DFT results

Task: estimate the HSE06 result for MgZrRhIn (1 1 0) (F-43m, no. 216) (d_slab = 4.6 Å).
Answer: theoretical band gap 0.00 eV